Calculated properties

| Formula | Space group | System | Functional | Remark | Result |
|---|---|---|---|---|---|
| Ta2NbW4 | Cm | Hf substituting for Ta (8-fold site), 1 in 8 | PET-OMAD-S (machine-learned potential) | - | substitution energy E<sub>sub</sub> 0.58 eV |
| MnFeS3 | P21/m | (100) surface, 11.1 Å film | r2SCAN | doubtful: the cell isn't fully relaxed | magnetic moment 1.29 μ_B/atom |
| NbMo<sub>2</sub>Se<sub>6</sub> | - | neutral vacancy on the selenium sublattice (next to 1 Mo and 2 Nb) in a sheet, 27-atom host supercell | r2SCAN+D3(BJ) | - | total spin moment m<sub>s</sub> of the cell 1.013 μB; largest atomic spin magnetic moment 0.292 μB |
| LuNiIn | P-62m | - | PBEsol | - | formation energy from the elements -0.52 eV per atom |
| BaSr2Ca3 | P4/mmm | - | r2SCAN+SOC | - | volume per atom 51.1 Å³ per atom |
| SnGeSc4Te8 | C222 | - | optB88-vdW | - | ΔE<sub>mix</sub> vs. I-4m2 GeSc<sub>2</sub>Te<sub>4</sub> and I-4m2 SnSc<sub>2</sub>Te<sub>4</sub> -1.678 meV atom⁻¹ |
| GeSi<sub>6</sub>C<sub>6</sub>Sn | Cm | - | OFR2 | - | N(E) within ~0.4 eV of E<sub>F</sub> 0.077 states/eV per atom |
| TiAl<sub>3</sub> | I4/mmm | substitutional lanthanum on the titanium site (site 2 of 2), 25% La doping | PBEsol | - | N(E) within ~0.4 eV of E<sub>F</sub> 0.441 states/eV per atom |
| CsYIn<sub>2</sub>Cl<sub>6</sub> | R3 | substitutional thallium on the indium site (site 2 of 2), 1 in every 6 substituted | PBEsol | - | substitution energy E<sub>sub</sub> -0.42 eV |
| CaLa<sub>3</sub>Se<sub>4</sub> | Cmmm | neutral vacancy on the lanthanum sublattice (site 2 of 2), 32-atom host supercell, chemical potentials taken from the elemental phases | PBEsol | - | defect formation enthalpy ΔH<sub>f</sub> 2.38 eV |
| MgLaIr<sub>2</sub>Ge<sub>2</sub> | P-3m1 | - | PET-MAD-S 1.6 (machine-learned potential) | - | VRH shear modulus G 57.96 GPa; Young's modulus (Voigt–Reuss–Hill average) 147.5 GPa; elastic stiffness c11 220.3 GPa; elastic stiffness c12 77.19 GPa; elastic stiffness c13 61.67 GPa; elastic stiffness c33 152.3 GPa |
| Ag<sub>2</sub>In | I4<sub>1</sub>/amd | (001) surface plane, 12.6 Å thick | HSE06 | doubtful: it includes the strain energy of another functional's geometry | specific surface energy 0.69 J/m² |
| SrSiV<sub>2</sub>O<sub>8</sub> | P-3 | neutral vacancy on the oxygen sublattice (3-fold site), 36-atom host supercell | HSE06 | - | theoretical energy separation between the highest filled and lowest empty states 2.475 eV; total spin moment m<sub>s</sub> of the cell 2 μB |
| In<sub>3</sub>GaP<sub>2</sub>As<sub>2</sub> | R3m | substitutional antimony on the arsenic site (site 3 of 4), 1 in every 12 substituted | r2SCAN+SOC | doubtful: it includes the strain energy of another functional's geometry | substitution energy E<sub>sub</sub> 0.75 eV |
| Cd2SeTe | Pmc21 | Sb substituting for Se, 1 in 8 | PBEsol | doubtful: the moment doesn't fit the electron count, so bands are partly filled on this k-mesh | total spin moment m<sub>s</sub> of the cell 0.500 μB; largest atomic spin magnetic moment 0.112 μB |
| InAl<sub>7</sub>PAs<sub>7</sub> | Cm | neutral hydrogen interstitial, 32-atom host supercell | r2SCAN | - | theoretical largest spacing between adjacent energy levels near the Fermi level 1.339 eV; theoretical energy separation between the highest filled and lowest empty states 0.000 eV |